Relaxed structures from a DFT study of interstitial Au in Zn4SeS3 (P-43m)

They can include metastable forms and reference structures, such as a clean host or a free molecule. Learned potentials proposed many of the starting structures, and made any amorphous part.

A periodic cell (AuS36Se12Zn48, charge -1), relaxed in r2SCAN:
97
Lattice="5.4591 10.9182 5.4591 5.4591 5.4591 -10.9182 -5.4591 10.9182 -5.4591" pbc="T T T"
S 2.713 10.938 -13.602
S 2.66 16.297 -13.624
Zn 4.05 12.32 -12.285
Zn 1.356 14.92 -12.286
Zn 3.884 17.639 -12.215
Se -0.009 10.917 -10.901
S 2.723 13.636 -10.881
Se 5.448 16.329 -10.879
Se -0.005 16.361 -10.892
Se 5.425 21.886 -10.887
S 2.695 19.093 -10.85
Zn 4.086 9.478 -9.546
Zn 1.4 12.3 -9.495
Zn -1.415 14.941 -9.512
Zn 4.06 14.947 -9.479
Zn 1.385 17.757 -9.471
Zn 4.063 20.427 -9.483
Zn 6.768 17.653 -9.312
S 2.754 5.471 -8.199
S 5.479 8.168 -8.187
S 0.094 8.303 -8.153
S -2.723 10.919 -8.178
S 2.757 10.871 -8.236
S 8.172 10.905 -8.171
S -0.014 13.625 -8.181
S 5.507 13.631 -8.193
S 2.734 16.371 -8.174
S -0.005 19.062 -8.156
S 2.747 21.807 -8.183
S 5.427 24.541 -8.181
S 5.396 19.096 -8.12
Zn 4.124 12.217 -6.968
Zn 4.075 6.844 -6.855
Zn 6.915 14.948 -6.869
Zn 1.4 14.955 -6.879
Zn 1.303 20.523 -6.875
Zn 6.859 9.485 -6.843
Zn 1.424 9.608 -6.774
Zn -1.344 12.254 -6.799
Zn 3.966 17.807 -6.814
Zn 6.838 20.432 -6.84
Zn 4.037 23.214 -6.842
S 2.817 13.58 -5.666
Se 5.565 16.474 -5.557
S 2.726 8.144 -5.468
Se -5.453 10.912 -5.454
Se 5.459 10.868 -5.452
S -2.732 13.623 -5.466
S 8.241 13.619 -5.502
S 8.203 19.098 -5.482
S 2.672 19.225 -5.523
S -2.713 8.267 -5.389
Se 0.022 16.336 -5.418
Se 0.13 11.042 -5.324
Zn 4.454 14.722 -4.467
Zn 1.384 6.814 -4.067
Zn 4.064 9.427 -4.056
Zn 6.98 12.227 -4.134
Zn -4.041 12.298 -4.051
Zn 9.52 14.966 -4.072
Zn 1.345 17.911 -4.107
Zn -1.318 9.594 -4.046
Zn -1.439 14.957 -4.04
Zn 6.878 17.826 -4.009
Zn 4.052 20.411 -4.044
Zn 1.698 12.585 -3.717
S 2.987 16.928 -2.963
S 5.692 13.593 -2.832
S -0.04 19.185 -2.759
S 0.012 2.715 -2.722
S 2.726 5.432 -2.725
S -0.019 8.149 -2.723
S 2.724 10.71 -2.712
S -0.295 13.515 -2.639
Au 2.79 14.606 -2.613
Zn 3.777 12.515 -1.6
Zn -1.377 17.785 -1.476
Zn 1.398 4.028 -1.4
Zn 4.062 6.8 -1.378
Zn 1.379 9.435 -1.369
Zn 6.886 14.982 -1.423
Zn 1.41 20.431 -1.402
Zn 4.119 17.94 -1.332
Zn 0.953 14.526 -0.977
Se 5.351 11.065 -0.112
Se 0.016 5.452 0.004
S 2.748 8.146 0.016
S 8.178 13.635 0.007
Se 5.423 16.345 -0.016
S 2.616 13.553 0.338
Zn 4.08 9.58 1.299
Zn 1.426 6.844 1.407
Zn 6.833 12.271 1.378
Zn 1.431 17.797 1.415
Zn 4.032 14.984 1.466
S 2.775 10.856 2.756
Zn 4.076 12.3 4.055

A periodic cell (AuS18Se6Zn24, charge -1), relaxed in r2SCAN:
49
Lattice="-5.4591 -5.4591 5.4591 -5.4591 5.4591 5.4591 -5.4591 0 -10.9182" pbc="T T T"
Zn -6.959 1.804 -6.968
Se -5.581 0.057 -5.597
Se -10.824 0.052 -5.534
S -8.182 2.906 -5.385
S -8.234 -2.859 -5.164
Zn -12.033 3.658 -4.328
Zn -6.821 -1.394 -4.078
Zn -9.265 1.307 -4.106
Zn -9.581 -4.14 -3.86
S -2.882 0.007 -2.799
S -10.601 2.569 -2.775
S -5.448 -2.716 -2.746
S -10.844 -2.555 -2.743
S -8.026 0.001 -2.675
Zn -12.386 1.559 -1.465
Zn -6.85 -3.999 -1.397
Zn -4.082 -1.401 -1.398
Zn -9.477 -1.277 -1.374
Zn -9.522 4.049 -1.376
Zn -6.751 1.422 -1.32
S -8.212 -2.695 -0.035
Se -10.939 0.095 -0.029
S -8.15 2.764 0.011
Se -0.081 0.042 0.056
Se -5.319 0.062 0.113
Zn -9.612 -4.038 1.297
Zn -6.834 -1.409 1.348
Zn -12.275 -1.285 1.441
Zn -9.512 1.449 1.364
Zn -6.898 4.193 1.353
Zn -3.949 1.806 1.493
S -8.197 -0.017 2.596
S -10.907 -2.687 2.719
S -2.717 -2.19 2.703
Au -2.75 0.142 2.75
S -5.532 2.914 2.714
S -5.755 -2.881 2.758
S -13.626 -0.008 2.834
Zn -6.782 1.313 3.823
Zn -9.547 -1.283 4.003
Zn -7.091 -4.148 4.087
Zn -4.309 -1.773 4.293
S -8.128 2.588 5.129
S -8.18 -2.559 5.374
Se -10.888 0.101 5.463
Zn -6.811 -1.305 6.807
Zn -9.437 1.556 6.904
S -8.178 -0.037 8.177
Zn -9.548 -1.311 9.541

A periodic cell (AuS36Se12Zn48, charge -1), relaxed in r2SCAN:
97
Lattice="5.4591 10.9182 5.4591 5.4591 5.4591 -10.9182 -5.4591 10.9182 -5.4591" pbc="T T T"
Zn 1.397 17.792 -14.954
S 0.324 13.523 -13.7
Zn 4.023 12.332 -12.316
Zn 1.411 15.017 -12.321
S 2.734 8.317 -10.978
Se -0.109 16.424 -11.022
Se 5.443 5.457 -10.891
S 2.722 13.667 -10.903
Se 5.444 16.385 -10.902
S 2.719 19.096 -10.929
S -2.789 13.522 -10.59
Zn 4.322 25.505 -9.772
Zn 1.341 17.743 -9.572
Zn 4.077 9.578 -9.536
Zn 1.38 12.317 -9.529
Zn 6.86 12.328 -9.49
Zn -1.408 15.016 -9.505
Zn 4.038 14.983 -9.506
Zn 6.827 17.789 -9.479
Zn 4.042 20.411 -9.521
Au 2.729 5.549 -8.177
S -0.069 8.315 -8.176
S 5.536 8.319 -8.211
S 2.73 10.943 -8.182
S 0.008 13.669 -8.189
S 5.446 13.668 -8.185
S 2.723 16.401 -8.191
S 8.181 16.398 -8.191
S 5.439 19.099 -8.166
S 2.726 21.756 -8.187
S -2.735 10.854 -8.117
Zn 3.971 7.197 -6.933
Zn -1.406 12.328 -6.893
Zn 1.409 14.986 -6.873
Zn 6.866 14.997 -6.859
Zn 1.393 20.409 -6.873
Zn 6.802 20.5 -6.889
Zn 3.979 23.381 -6.933
Zn 1.372 9.581 -6.837
Zn 6.9 9.598 -6.822
Zn 4.08 12.322 -6.834
Zn 4.111 17.724 -6.806
Zn 9.457 17.769 -6.81
S 8.251 13.51 -5.777
Se 0.02 5.456 -5.469
S -2.664 8.169 -5.493
S -2.746 13.634 -5.493
S 2.73 13.668 -5.466
Se 0.012 16.385 -5.468
S 2.747 19.096 -5.476
Se 5.407 21.912 -5.504
S 2.696 8.322 -5.374
Se -0.019 10.974 -5.443
Se 5.507 10.986 -5.407
Se 5.563 16.41 -5.352
Zn 1.415 6.873 -4.054
Zn -1.405 9.535 -4.067
Zn 1.424 12.328 -4.053
Zn -1.378 14.929 -4.118
Zn 1.435 17.788 -4.085
Zn 4.024 20.496 -4.113
Zn 4.093 9.598 -4.015
Zn 6.933 12.462 -3.979
Zn 4.056 15 -4.049
Zn 6.932 18.097 -3.978
S -2.702 16.32 -2.815
S 0.051 19.113 -2.773
S -2.659 5.394 -2.729
S 2.719 5.49 -2.704
S -0.036 8.178 -2.736
S 5.442 8.177 -2.735
S 2.641 10.863 -2.699
S -2.711 10.952 -2.734
S 5.139 13.513 -2.662
S 0.015 13.652 -2.738
S 8.185 14.131 -2.731
S 2.721 16.397 -2.731
Zn -1.305 17.668 -1.574
Zn 4.099 17.767 -1.453
Zn 1.38 4.07 -1.405
Zn 4.05 6.878 -1.381
Zn 1.344 9.473 -1.37
Zn -1.387 12.339 -1.402
Zn 1.403 14.976 -1.411
Zn 1.399 20.398 -1.355
Zn 3.882 12.211 -1.302
Zn 6.603 14.59 -1.134
Se 0.01 5.511 -0.012
S 2.718 8.193 0.023
Se 5.444 10.889 0.017
Se 0.015 16.351 -0.006
S 2.678 13.652 0.053
Zn 1.58 17.665 1.332
Zn 4.045 9.516 1.414
Zn 4.092 14.935 1.4
Zn 6.78 12.203 1.58
S 5.414 13.622 2.799

A periodic cell (AuS18Se6Zn24, atomic moments summing to 0.6 μB), relaxed in r2SCAN with forces of up to 0.13 eV/Å left:
49
Lattice="-5.4591 -5.4591 5.4591 -5.4591 5.4591 5.4591 -5.4591 0 -10.9182" pbc="T T T"
Se -5.475 -0.005 -10.879
Zn -6.975 1.414 -6.913
Se -5.684 -0.235 -5.687
S -8.261 2.766 -5.48
S -8.292 -2.756 -5.442
Zn -9.574 1.415 -4.085
Zn -9.632 -4.014 -4.021
Zn -6.981 -1.454 -4.029
Zn -12.337 -1.325 -4.018
Au -5.502 1.431 -4.01
S -10.992 -2.689 -2.683
S -5.488 -2.679 -2.723
S -2.596 -0.09 -2.703
S -8.294 -0.004 -2.728
S -10.946 2.73 -2.737
S -5.838 3.064 -2.44
Zn -9.452 4.021 -1.46
Zn -9.582 -1.397 -1.355
Zn -4.049 -1.369 -1.426
Zn -12.353 1.439 -1.373
Zn -7.023 1.365 -1.323
S -8.063 -2.63 -0.104
Se -5.428 0.076 -0.065
Se -10.961 0.028 0.025
S -8.263 2.752 0.055
Zn -6.791 4.056 1.333
Zn -1.441 -1.393 1.407
Zn -12.496 -1.253 1.36
Zn -6.792 -1.29 1.375
Zn -9.586 1.447 1.432
Zn -4.066 1.435 1.384
Zn -8.598 -3.398 2.021
S -5.459 -2.705 2.716
S -2.808 -0.006 2.692
S -8.152 0.109 2.684
S -5.445 2.739 2.711
S -13.738 0.113 2.758
Zn -9.318 -1.462 3.954
Zn -6.832 -4.038 4.106
Zn -4.088 -1.385 4.068
Zn -12.259 1.383 4.065
Zn -6.867 1.475 4.061
Se -10.834 -0.019 5.41
Se -5.498 0.019 5.442
S -8.139 -2.713 5.53
S -8.217 2.753 5.464
Zn -9.543 1.415 6.849
S -8.216 0.051 8.211
Zn -9.564 -1.358 9.492

A periodic cell (AuS18Se6Zn24, charge +1), relaxed in HSE06 with forces of up to 0.15 eV/Å left:
49
Lattice="-5.4591 -5.4591 5.4591 -5.4591 5.4591 5.4591 -5.4591 0 -10.9182" pbc="T T T"
Zn -6.964 1.371 -6.818
S -7.961 -2.484 -5.737
Se -5.385 0.059 -5.554
S -8.19 2.747 -5.443
Zn -10.475 -4.001 -4.057
Zn -6.721 -1.303 -4.09
Zn -9.486 1.375 -4.097
S -8.135 0.002 -2.788
S -2.722 -0.039 -2.808
S -10.867 2.74 -2.833
S -11.137 -2.531 -2.591
Zn -12.194 1.387 -1.523
Zn -14.924 -1.412 -1.426
Zn -9.405 -1.381 -1.431
Zn -4.029 -1.388 -1.422
Zn -6.814 1.39 -1.433
Zn -9.545 3.972 -1.391
S -8.125 -2.73 -0.052
Se -10.854 -0.013 -0.036
Se -5.427 0.002 -0.031
S -8.15 2.699 -0.029
Au -13.492 1.289 1.249
Zn -9.434 -4.068 1.327
Zn -12.155 -1.536 1.362
Zn -6.85 -1.364 1.353
Zn -9.464 1.391 1.38
Zn -4.075 1.421 1.367
Zn -6.825 4.029 1.368
S -10.801 -2.809 2.712
S -5.508 -2.73 2.689
S -8.163 -0.002 2.709
S -2.756 0.01 2.694
S -10.859 2.737 2.691
S -5.438 2.729 2.734
S -13.377 -0.251 2.912
Zn -6.957 -4.039 3.957
Zn -9.493 -1.391 4.021
Zn -4.168 -1.354 3.964
Zn -6.849 1.4 4.041
Zn -12.181 1.413 4.108
Se -5.645 5.337 5.313
S -8.191 -2.729 5.433
S -8.218 2.687 5.431
Se -10.853 -0.035 5.477
Se -5.467 0.001 5.457
Zn -6.987 -1.292 6.806
Zn -9.544 1.417 6.858
Zn -6.956 3.988 6.86
S -8.219 0.063 8.206

A periodic cell (AuS18Se6Zn24, net moment 1 μB), relaxed in HSE06:
49
Lattice="-5.4591 -5.4591 5.4591 -5.4591 5.4591 5.4591 -5.4591 0 -10.9182" pbc="T T T"
Zn -6.914 1.341 -6.896
Zn -9.522 4.049 -6.844
S -7.883 -2.516 -5.689
Se -5.383 0.058 -5.521
S -8.155 2.723 -5.483
Zn -10.511 -3.212 -4.855
Zn -9.464 1.405 -4.107
Zn -6.698 -1.314 -4.044
S -8.148 -0.01 -2.778
S -2.711 -0.048 -2.79
S -10.859 2.713 -2.795
S -11.078 -2.637 -2.672
S -5.347 2.639 -2.744
Zn -9.47 -1.436 -1.483
Zn -12.176 1.337 -1.483
Zn -4.019 -1.394 -1.404
Zn -6.826 1.381 -1.428
Zn -9.557 3.963 -1.357
S -8.137 -2.737 -0.078
Se -10.831 -0.053 -0.024
Se -5.433 -0.001 -0.03
S -8.154 2.675 -0.001
Zn -9.416 -4.072 1.339
Zn -6.866 -1.378 1.333
Au -13.688 1.28 1.321
Zn -12.179 -1.532 1.364
Zn -1.454 -1.426 1.442
Zn -9.479 1.365 1.397
Zn -4.049 1.38 1.392
Zn -6.819 4.027 1.367
S -5.532 -2.756 2.643
S -2.807 -0.054 2.75
S -8.157 -0.018 2.725
S -10.846 2.721 2.725
S -5.433 2.719 2.714
S -13.397 -0.3 2.939
Zn -6.876 -4.116 4.013
Zn -9.481 -1.428 4.039
Zn -6.857 1.435 4.04
Zn -4.242 -1.465 4.091
Zn -12.205 1.374 4.09
S -8.177 -2.754 5.457
Se -10.839 -0.045 5.474
Se -5.503 0.065 5.483
S -8.196 2.72 5.456
Se -5.53 5.37 5.457
Zn -9.527 1.42 6.847
Zn -6.978 -1.291 6.876
S -8.248 0.065 8.24

A periodic cell (AuS18Se6Zn24, charge -1), relaxed in HSE06:
49
Lattice="-5.4591 -5.4591 5.4591 -5.4591 5.4591 5.4591 -5.4591 0 -10.9182" pbc="T T T"
Se -5.523 -0.021 -10.84
Zn -6.766 -1.261 -9.158
S -8.063 0.526 -8.026
Zn -9.553 4.035 -6.777
Zn -6.706 1.737 -6.693
Zn -9.135 -1.063 -6.542
Se -10.918 0.042 -5.422
Se -5.464 0.023 -5.448
S -8.185 2.839 -5.316
S -8.132 -2.701 -5.211
Zn -12.306 -1.434 -4.057
Zn -9.553 -4.068 -4.006
Zn -9.471 1.417 -4.007
Zn -6.78 -1.353 -3.935
S -5.465 2.71 -2.769
S -10.818 -2.607 -2.723
S -2.828 -0.063 -2.697
S -8.123 0.057 -2.67
S -10.729 2.743 -2.623
Zn -12.631 1.736 -1.659
Zn -6.924 -4.011 -1.405
Zn -4.074 -1.493 -1.353
Zn -9.548 -1.234 -1.357
Zn -6.789 1.418 -1.33
Zn -9.428 4.07 -1.286
S -8.292 -2.708 -0.068
Se -11.078 0.132 -0.1
Se -5.4 -0.013 0.07
S -8.178 2.674 0.076
Zn -6.917 -1.457 1.328
Zn -9.504 -4.075 1.397
Zn -12.268 -1.28 1.444
Zn -9.61 1.345 1.361
Zn -4.055 1.521 1.43
Zn -6.929 4.042 1.473
Au -3.435 -2.316 2.314
S -5.805 -3.066 2.471
S -8.223 -0.055 2.632
S -13.673 0.016 2.774
S -10.921 2.692 2.762
S -5.493 2.767 2.759
Zn -6.849 1.3 3.939
Zn -9.503 -1.444 3.97
Zn -6.948 -4.147 4.105
Se -11.089 -0.192 5.296
S -8.25 2.493 5.272
S -8.196 -2.695 5.424
Zn -9.614 1.017 6.638
S -8.246 -0.122 8.176

A periodic cell (AuS18Se6Zn24, net moment 1 μB), relaxed in HSE06 with forces of up to 0.14 eV/Å left:
49
Lattice="-5.4591 -5.4591 5.4591 -5.4591 5.4591 5.4591 -5.4591 0 -10.9182" pbc="T T T"
Zn -6.887 1.377 -6.926
S -8.272 -2.62 -5.826
Se -5.453 -0.005 -5.535
S -8.184 2.696 -5.523
Zn -9.842 -3.809 -4.392
Zn -6.894 -1.244 -4.112
Zn -9.533 1.421 -4.121
Zn -12.31 4.051 -4.054
Au -7.587 -3.549 -3.439
S -11.028 -2.67 -2.778
S -2.702 -0.019 -2.787
S -10.945 2.681 -2.773
S -5.415 2.659 -2.772
S -8.224 0.078 -2.747
Zn -9.512 -1.421 -1.487
Zn -12.336 1.347 -1.467
Zn -3.968 -1.353 -1.362
Zn -6.856 1.423 -1.426
Zn -9.572 3.91 -1.364
S -8.231 -2.735 -0.01
Se -10.927 -0.025 -0.027
Se -5.464 0.002 -0.045
S -8.181 2.664 0.025
Zn -6.888 -1.39 1.323
Zn -4.081 1.443 1.307
Zn -9.512 -4.113 1.365
Zn -12.285 -1.495 1.361
Zn -9.502 1.343 1.407
Zn -6.859 4.001 1.391
S -5.512 -2.74 2.612
S -2.741 0.059 2.604
S -8.162 -0.036 2.711
S -5.455 2.697 2.715
S -10.726 2.717 2.796
S -13.543 -0.324 2.864
Zn -4.179 -1.28 3.82
Zn -6.865 -4.067 3.972
Zn -9.505 -1.44 3.972
Zn -6.872 1.391 4.036
Zn -4.038 4.026 4.012
Zn -12.233 1.322 4.309
S -8.178 -2.744 5.373
Se -5.467 -0.002 5.41
Se -5.505 5.401 5.364
Se -10.819 -0.111 5.511
S -8.148 2.724 5.464
Zn -6.924 -1.368 6.773
Zn -9.496 1.408 6.839
S -8.215 -0.024 8.139

A periodic cell (AuS18Se6Zn24, charge +3), relaxed in HSE06:
49
Lattice="-5.4591 -5.4591 5.4591 -5.4591 5.4591 5.4591 -5.4591 0 -10.9182" pbc="T T T"
Zn -6.805 1.251 -6.864
S -8.17 -2.44 -5.451
Se -5.329 0.006 -5.461
S -8.17 2.506 -5.447
Zn -12.298 4.04 -4.058
Zn -9.58 -3.647 -4.032
Zn -12.343 -1.372 -3.985
Zn -6.767 -1.249 -3.983
Zn -9.537 1.252 -4.029
S -10.809 2.787 -2.813
S -5.424 -2.647 -2.713
S -2.623 -0.014 -2.652
S -10.994 -2.671 -2.625
S -8.199 0.001 -2.641
S -5.339 2.604 -2.624
S -13.694 0.034 -2.49
Zn -6.761 -3.968 -1.395
Zn -9.508 -1.417 -1.372
Zn -4.008 -1.377 -1.356
Zn -12.231 1.801 -1.418
Zn -9.464 4.082 -1.448
Zn -6.844 1.364 -1.319
S -8.186 -2.74 -0.007
Se -16.224 0.023 -0.01
Au -13.631 -0.007 0.016
Se -11.037 0.032 0.035
Se -5.442 -0.037 0.011
S -8.194 2.749 -0.031
Zn -4.037 1.364 1.339
Zn -9.393 -4.109 1.44
Zn -6.875 -1.377 1.382
Zn -6.865 4.071 1.387
Zn -12.164 -1.78 1.466
Zn -9.505 1.522 1.461
S -13.567 0.024 2.516
S -5.539 2.605 2.645
S -5.458 -2.65 2.738
S -8.258 -0.011 2.674
S -2.684 0.005 2.666
Zn -6.838 -3.939 4.025
Zn -4.117 -1.247 4.004
Zn -6.944 1.351 4.042
Zn -4.177 3.683 4.017
Zn -9.476 -1.385 4.093
S -8.149 -2.708 5.511
Se -10.903 0.002 5.467
Se -5.552 0.006 5.485
S -8.153 2.717 5.489
Zn -9.591 1.49 6.868

A periodic cell (AuS18Se6Zn24, charge -2, net moment 1 μB), relaxed in HSE06 with forces of up to 0.14 eV/Å left:
49
Lattice="-5.4591 -5.4591 5.4591 -5.4591 5.4591 5.4591 -5.4591 0 -10.9182" pbc="T T T"
Zn -6.758 -1.347 -9.438
Zn -6.872 1.361 -6.817
Zn -9.542 4.085 -6.824
S -8.359 -2.524 -5.798
S -8.211 2.718 -5.48
Se -10.823 -5.391 -5.378
Se -5.51 -0.069 -5.403
Zn -9.522 1.426 -4.051
Zn -6.921 -1.508 -3.966
Zn -4.076 1.343 -4.048
Zn -9.322 -3.927 -3.946
S -11.065 -2.833 -2.836
S -8.163 0.061 -2.763
S -2.635 0.082 -2.688
S -10.978 2.632 -2.685
S -5.173 -2.504 -2.458
Zn -9.303 -1.746 -1.719
Zn -6.902 -4.029 -1.535
Zn -6.887 1.457 -1.413
Zn -12.353 1.308 -1.326
Zn -3.858 -1.206 -1.189
Zn -9.629 3.835 -1.236
Se -10.697 -0.328 -0.27
S -8.166 -2.837 0.031
Se -5.482 0.1 0.049
S -8.191 2.642 0.128
Zn -6.938 -1.374 1.327
Au -12.225 1.406 1.338
Zn -12.279 -1.383 1.351
Zn -9.641 1.355 1.449
Zn -4.078 1.517 1.396
Zn -6.873 4.093 1.394
S -5.528 -2.692 2.629
S -2.741 0.097 2.647
S -10.893 -2.743 2.721
S -8.205 -0.001 2.738
S -5.49 2.778 2.764
S -13.761 -0.361 2.892
Zn -4.212 -1.232 3.839
Zn -9.543 -1.387 4.041
Zn -6.754 -4.017 4.107
Zn -6.919 1.443 4.066
S -8.193 -2.699 5.413
Se -10.94 0.014 5.422
Se -5.507 0.053 5.447
S -8.104 2.775 5.58
Zn -6.897 -1.375 6.838
Zn -9.543 1.41 6.839
S -8.244 -0.016 8.167

A periodic cell (AuS18Se6Zn24, charge +2, net moment 1 μB), relaxed in HSE06:
49
Lattice="-5.4591 -5.4591 5.4591 -5.4591 5.4591 5.4591 -5.4591 0 -10.9182" pbc="T T T"
Zn -6.821 1.304 -6.858
S -8.171 -2.532 -5.45
Se -5.376 0.011 -5.449
S -8.171 2.585 -5.448
Zn -12.306 4.056 -4.066
Zn -9.577 -3.771 -3.985
Zn -12.333 -1.372 -4.033
Zn -6.792 -1.298 -3.999
Zn -9.522 1.304 -4.036
S -10.825 2.796 -2.794
S -5.435 -2.675 -2.709
S -8.189 0.004 -2.667
S -2.656 -0.006 -2.683
S -10.979 -2.661 -2.643
S -13.672 0.031 -2.644
S -5.359 2.634 -2.634
Zn -12.23 1.68 -1.456
Zn -6.791 -3.999 -1.385
Zn -9.499 -1.401 -1.367
Zn -4.021 -1.379 -1.374
Zn -9.473 4.082 -1.403
Zn -6.849 1.371 -1.331
S -8.179 -2.727 0.005
Se -16.301 0.026 -0.006
Au -13.632 -0.014 0.02
Se -10.96 0.031 0.029
Se -5.442 -0.027 0.011
S -8.191 2.737 -0.008
Zn -9.426 -4.091 1.423
Zn -6.862 -1.379 1.398
Zn -4.033 1.372 1.352
Zn -6.864 4.075 1.384
Zn -12.178 -1.655 1.505
Zn -9.509 1.478 1.455
S -5.448 -2.677 2.732
S -13.589 0.027 2.668
S -8.226 -0.005 2.705
S -2.694 0.006 2.69
S -5.52 2.634 2.656
Zn -6.832 -3.982 4.029
Zn -4.093 -1.297 4.02
Zn -4.162 3.809 3.977
Zn -9.478 -1.383 4.098
Zn -6.913 1.369 4.058
S -8.151 -2.722 5.488
Se -10.902 0.005 5.469
Se -5.506 0.011 5.472
S -8.162 2.731 5.476
Zn -9.555 1.459 6.863

A periodic cell (AuS18Se6Zn24, charge +3), relaxed in DD-RSH-CAM:
49
Lattice="-5.4591 -5.4591 5.4591 -5.4591 5.4591 5.4591 -5.4591 0 -10.9182" pbc="T T T"
Zn -6.808 1.251 -6.857
S -8.171 -2.448 -5.451
Se -5.325 0.006 -5.461
S -8.171 2.522 -5.447
Zn -12.293 4.046 -4.067
Zn -9.587 -3.642 -4.017
Zn -12.348 -1.362 -3.975
Zn -6.768 -1.249 -3.985
Zn -9.533 1.251 -4.037
S -10.798 2.797 -2.827
S -5.425 -2.646 -2.714
S -11.005 -2.661 -2.61
S -8.202 0.001 -2.641
S -2.611 -0.019 -2.642
S -5.33 2.594 -2.613
S -13.698 0.039 -2.476
Zn -9.459 4.092 -1.458
Zn -6.763 -3.971 -1.401
Zn -9.512 -1.412 -1.363
Zn -4.004 -1.383 -1.355
Zn -12.223 1.808 -1.432
Zn -6.844 1.359 -1.315
S -8.19 -2.747 -0.009
Se -16.21 0.03 -0.008
Au -13.63 -0.003 0.016
Se -11.051 0.038 0.034
Se -5.442 -0.046 0.012
S -8.2 2.75 -0.039
Zn -4.037 1.36 1.335
Zn -9.386 -4.118 1.448
Zn -6.878 -1.383 1.381
Zn -6.869 4.068 1.38
Zn -12.154 -1.781 1.476
Zn -9.512 1.522 1.453
S -13.563 0.031 2.501
S -5.548 2.595 2.634
S -5.457 -2.649 2.738
S -8.269 -0.016 2.665
S -2.682 0.004 2.665
Zn -6.829 -3.939 4.033
Zn -4.116 -1.247 4.006
Zn -6.951 1.343 4.035
Zn -4.187 3.681 4.007
Zn -9.473 -1.388 4.099
S -8.142 -2.706 5.519
Se -10.903 0.003 5.467
Se -5.556 0.006 5.485
S -8.15 2.711 5.492
Zn -9.588 1.487 6.874

A periodic cell (AuS18Se6Zn24, charge +2, net moment 1 μB), relaxed in DD-RSH-CAM:
49
Lattice="-5.4591 -5.4591 5.4591 -5.4591 5.4591 5.4591 -5.4591 0 -10.9182" pbc="T T T"
Zn -6.824 1.305 -6.852
S -8.171 -2.541 -5.45
Se -5.375 0.011 -5.45
S -8.171 2.599 -5.448
Zn -12.303 4.062 -4.073
Zn -9.586 -3.765 -3.975
Zn -12.338 -1.364 -4.025
Zn -6.792 -1.299 -4.001
Zn -9.519 1.305 -4.042
S -10.816 2.805 -2.806
S -5.435 -2.675 -2.711
S -8.19 0.004 -2.668
S -2.649 -0.01 -2.678
S -10.989 -2.651 -2.631
S -13.676 0.036 -2.627
S -5.352 2.624 -2.625
Zn -12.221 1.686 -1.466
Zn -6.791 -4 -1.388
Zn -9.501 -1.395 -1.36
Zn -4.018 -1.384 -1.373
Zn -9.468 4.091 -1.41
Zn -6.849 1.367 -1.328
S -8.182 -2.731 0.003
Se -16.291 0.031 -0.005
Au -13.632 -0.009 0.018
Se -10.97 0.035 0.029
Se -5.441 -0.035 0.011
S -8.196 2.737 -0.015
Zn -4.033 1.368 1.35
Zn -9.421 -4.097 1.428
Zn -6.865 -1.383 1.397
Zn -9.514 1.478 1.45
Zn -6.866 4.072 1.379
Zn -12.169 -1.658 1.511
S -5.528 2.625 2.648
S -5.448 -2.676 2.733
S -13.586 0.032 2.651
S -8.233 -0.009 2.7
S -2.693 0.006 2.691
Zn -6.828 -3.982 4.034
Zn -4.092 -1.299 4.022
Zn -4.172 3.805 3.971
Zn -9.475 -1.385 4.102
Zn -6.918 1.363 4.054
S -8.146 -2.721 5.495
Se -10.902 0.006 5.469
Se -5.508 0.011 5.473
S -8.159 2.727 5.478
Zn -9.554 1.458 6.867

A periodic cell (AuS18Se6Zn24, charge +1), relaxed in DD-RSH-CAM with forces of up to 0.17 eV/Å left:
49
Lattice="-5.4591 -5.4591 5.4591 -5.4591 5.4591 5.4591 -5.4591 0 -10.9182" pbc="T T T"
Zn -6.968 1.377 -6.814
S -7.974 -2.485 -5.735
Se -5.384 0.067 -5.561
S -8.192 2.754 -5.436
Zn -10.462 -3.999 -4.056
Zn -6.721 -1.301 -4.098
Zn -9.485 1.373 -4.098
S -8.133 0.001 -2.79
S -2.725 -0.045 -2.81
S -10.865 2.744 -2.841
S -5.337 2.645 -2.743
S -11.138 -2.524 -2.583
Zn -12.191 1.394 -1.524
Zn -14.922 -1.414 -1.427
Zn -9.405 -1.379 -1.43
Zn -4.033 -1.391 -1.424
Zn -6.815 1.39 -1.433
Zn -9.549 3.968 -1.387
S -8.124 -2.729 -0.055
Se -10.858 -0.012 -0.037
Se -5.427 0.001 -0.032
S -8.15 2.696 -0.027
Au -13.473 1.288 1.247
Zn -9.431 -4.069 1.324
Zn -12.152 -1.535 1.369
Zn -6.851 -1.364 1.352
Zn -9.467 1.389 1.381
Zn -4.075 1.422 1.365
Zn -6.824 4.025 1.367
S -5.512 -2.731 2.69
S -8.162 -0.002 2.711
S -2.752 0.014 2.689
S -10.867 2.735 2.687
S -5.437 2.728 2.735
S -13.391 -0.25 2.912
Zn -6.958 -4.046 3.956
Zn -9.49 -1.393 4.023
Zn -4.171 -1.349 3.958
Zn -6.847 1.399 4.042
Zn -12.182 1.407 4.108
Se -5.636 5.332 5.309
S -8.184 -2.731 5.436
S -8.221 2.684 5.427
Se -10.851 -0.039 5.479
Se -5.468 -0.002 5.46
Zn -6.99 -1.287 6.812
Zn -9.547 1.418 6.859
Zn -6.956 3.988 6.855
S -8.222 0.071 8.214
